initially bare GaAs(110), after adsorbing 11.8 Br per nm², reaction Br(g) → Br(surface), 1.35 nm² cell / HSE06//r²SCAN+rVV10 (remark: r2SCAN+rVV10 missed its lab check on metals; a rebuilt layer, which a real surface needn't reach) / avg. reaction energy, zero to current coverage: -2.29 eV
gas-phase abstraction Ti(CH3CH(CH3)O)4 + CH3 → Ti(CH3CH(CH3)O)3(CH3C(CH3)O) + CH4 / PW6B95-D3(BJ)//ωB97X-D3(BJ) (remark: the same calculation in ωB97M-V missed its lab check on transition metals' reaction enthalpies) / enthalpy change of the reaction at 298 K: -72.8 kJ mol⁻¹
shorted metal-ferroelectric-metal structure of Pca2_1 Hf$_{0.5}$Zr$_{0.5}$O$_{2}$(001) with Ti-terminated TiC(111) as top and bottom electrodes, 8 cation planes thick, ordered alloy, rock-salt TiC strained to fit the film, abrupt single-domain model, polarization counted from cubic fluorite / PBEsol with a finer k-mesh on r²SCAN+rVV10 geometries (remark: the same calculation in HSE06 missed its lab check; the film became distorted at an interface) / electron barrier height for polarization directed away from the interface: 0.69 eV / electron SBH at the interface on the head side of the polarization vector: 0.29 eV
N$_{2}$H$_{4}$(ads) → 2 NH$_{2}$(ads) on Mo(321) with 7.2 preadsorbed Cl atoms per nm², 1.11 nm² cell / harmonic transition-state theory on RPBE//rev-vdW-DF2 (remark: any barrier to entering the layer is left out) / base-10 logarithm of the reaction probability per incident gas molecule at 300 °C, if not blocked by the layer: -3.3
luzonite Ga3AlAs4 (P-43m), I on As's site, an ordered alloy / r²SCAN with HSE06 band edges / (2+/0) level relative to the valence band maximum: 1.38 eV / (2+/0) level's depth below the conduction band minimum: 0.29 eV
HCOOH* dissociation into HCOO* + H* on the Ir(111) surface at an acac coverage of 1.9 nm⁻², 1.61 nm² cell, acac: acetylacetonate / harmonic transition-state theory on optB88-vdW//rev-vdW-DF2 (remark: the same calculation in rev-vdW-DF2 missed its lab check on clean surfaces' barriers) / base-10 logarithm of the forward reaction rate constant in s⁻¹ at 200 °C: 10.5 / base-10 logarithm of the forward reaction rate constant in s⁻¹ at 300 °C: 10.9 / base-10 logarithm of the forward reaction rate constant in s⁻¹ at 400 °C: 11.2 / log10 of the reverse rate constant in s⁻¹ at 300 °C, per site at unit coverages: 5.5
polar orthorhombic (Pca21) HfO2 with Lu on 6.25% of the cation sites and compensating vacancies on 1.56% of the O sites, (001) film at +2% biaxial strain, one quasi-random Hf30Lu2O63 cell / r²SCAN+rVV10 (remark: not checked against measurements) / tr(ε^S)/3 (static, relative): 22.9 / out-of-plane static relative permittivity of the film, strain-clamped: 23.4 / mean optical dielectric constant: 4.66 / ε$_{11}$^S (static, a = long axis): 19.8 / static dielectric constant along b at fixed strain: 25.6 / ε$_{33}$^S (static, polar axis c): 23.4
SiBr4 adsorbed on bare monoclinic HfO2(-111), coverage 0.76 per nm², intact / HSE06-D3//r²SCAN+rVV10 (remark: not checked against measurements; at best metastable, as a reacted form is lower in r2SCAN+rVV10; a bond of the surface opens) / adsorption energy (negative if bound): -1.71 eV
CH$_{3}$ adsorbate on the CoSi(100) slab with mixed Co–Si termination and a pre-existing adlayer of 4.3 PF$_{3}$ units per nm², 1.17 nm² cell / RPBE//rev-vdW-DF2 (remark: the same calculation in rev-vdW-DF2 missed its lab check on clean surfaces) / adsorption energy E$_{ads}$ (negative = bound): -1.63 eV / change in adsorption energy relative to the clean surface (positive = weaker binding): 0.15 eV
R3m InGaZnO$_{4}$ with Ta substituted for 4% of the In atoms (4.9×10²⁰ cm⁻³), crystal with Ga and Zn in separate layers, periodic array of neutral dopants, at the undoped r2SCAN lattice, no spin-orbit coupling / TASK on r²SCAN geometries (remark: not checked against measurements) / mean height above the valence-band top of the Ta d level resonant with the conduction band: 4.04 eV / bottom of the Ta d level in the conduction band, measured from the valence band maximum: 3.76 eV / maximum energy of the Ta d band within the conduction band (VBM = 0): 4.21 eV / Ta d-level occupancy (level in the CB): 0.0 % / Ta contribution to the Ta d-derived level in the conduction band: 60 %
TiTaN$_{2}$ (#141), Be$_{Ti}$, an ordered alloy / DFT-r2SCAN / q$_{Bader}$(Be): 1.74 e / local magnetic moment on Be: 0 μB / Ω$_{rel}$: -1.8 Å3 / d$_{min}$(Be-N): 1.75 Å
RuSi (ruthenium monosilicide) (#221), vacancy-mediated chromium diffusion, on Si's site, paired with a vacancy of Si / DFT-r2SCAN / q$_{Bader}$(Cr) at the transition state: 0.82 e / Cr magnetic moment at the saddle point: 3.12 μB / relaxation volume ΔV$_{rel}$ at the transition state: 3.1 Å3 / d$_{min}$(Cr-Ru) at the TS: 2.34 Å
CH$_{4}$_ad → CH$_{3}$_ad + H_ad on the (010) facet of ScSi terminated by both Sc and Si (axis lengths c < a < b) / RPBE//rev-vdW-DF2 (remark: not checked against measurements) / energy change of the surface reaction, each species adsorbed on its own: 0.13 eV
bare β-Si3N4(0001), C atom (in C6H18N3Si; bonded to 2 H and N, and to Si of the surface) of reacted SiH(NMe2)3 (split into C6H18N3Si (on N and Si) and H (on N)), coverage 0.67 per nm² / PBEsol ΔSCF on r²SCAN+rVV10 geometries (remark: its lab check passed, but had no case like this; the surface is metastable, as it has a lower form; other products may be lower) / C 1s BE (vs. E$_{vac}$ of the adsorbate-free surface, one-point calibration to experiment): 290.39 eV
bare Pt(111), C atom (in C2H5; bonded to 2 H and C, and to Pt of the surface) of the adsorbed product of the step ZnEt2 → ZnEt* + Et*, coverage 0.94 per nm² / r²SCAN on r²SCAN+rVV10 geometries (remark: the program warned about the relaxation's electronic state; the product may have lower forms) / net Bader charge of the carbon atom in the ground state: -0.07 e / QTAIM charge of C in the presence of the core hole, including the hole's charge: -1.02 e / number of electrons gained by the adsorbate on core-hole formation from Bader analysis, which overestimates the charge transfer: 0.80
initially bare diamond(100), with symmetric dimers (2×1), after adsorbing 11.9 HF per nm², removal of one surface atom as CF(g), 1.01 nm² cell / RPBE//r²SCAN+rVV10 (remark: not checked against measurements; an upper bound; r2SCAN+rVV10's magnetism here may be an artefact) / minimum removal energy over the sites sampled, any ligands coming from the surface: 8.11 eV